We ran PBE on the (110) surface of W2Cr5 [C2/m] (12.0 Å film) (remark: doubtful: it includes the strain energy of another functional's geometry) and found that its surface energy is 3.45 J/m2.
We ran PBE on the (11-20) surface plane of trigonal Na2BaS2 [P-3m1, no. 164] (13.6-Å-thick slab) (remark: doubtful: it includes the strain energy of another functional's geometry) and found that its surface energy is 0.50 J/m2.
We ran LDA on the (100) surface plane of orthorhombic ordered Ga0.5Al0.5As [Pmn2_1, no. 31] (6.1-Å-thick slab) (remark: doubtful: it includes the strain energy of another functional's geometry) and found that its surface energy is 0.83 J/m2.
We ran PET-OMat-S (machine-learned potential) on the (11-20) surface plane of rhombohedral CoRh [R-3m, no. 166] (4.0-Å-thick slab) and found that its surface energy is 2.28 J/m2.
When the (001) surface plane of monoclinic NiCoGeSi [P2_1, no. 4] (4.5-Å-thick slab) is calculated with SevenNet-l3i5 (machine-learned potential), the surface energy is 0.90 J/m2.
When the (010) surface plane of monoclinic SbPO4 [P2_1/m, no. 11] (14.6-Å-thick slab) is calculated with MACE-MPA-0 (machine-learned potential) (remark: doubtful), the surface energy is 0.12 J/m2.
We ran PET-OMat-S (machine-learned potential) on the (001) surface plane of orthorhombic CaSrSi [Pnma, no. 62] (13.5-Å-thick slab) and found that its surface energy is 0.55 J/m2.
We ran PBE on the (11-20) surface plane of trigonal ordered Cd0.75Zn0.25Se0.5Te0.5 [P3m1, no. 156] (11.1-Å-thick slab) and found that its surface energy is 0.10 J/m2.
We ran MACE-MPA-0 (machine-learned potential) on the (11-20) surface plane of rhombohedral BiNaS2 [R-3m, no. 166] (4.0-Å-thick slab) and found that its surface energy is 0.27 J/m2.
We ran WC on the (001) surface plane of orthorhombic Fe2MoB4 [Immm, no. 71] (6.3-Å-thick slab) (remark: doubtful: it includes the strain energy of another functional's geometry) and found that its surface energy is 2.81 J/m2.
When the (11-20) surface of TiS [P-6m2] (11.3 Å film) is calculated with PBEsol, the surface energy is 2.01 J/m2.
We ran optB88-vdW on the (110) surface of Al2Ru [Fm-3m] (8.2 Å film) (remark: doubtful: it includes the strain energy of another functional's geometry) and found that its surface energy is 1.61 J/m2.